We ran AM05 on scheelite SrWO₄ in I4₁/a, No. 88 and found that its theoretical min. direct gap is 4.48 eV.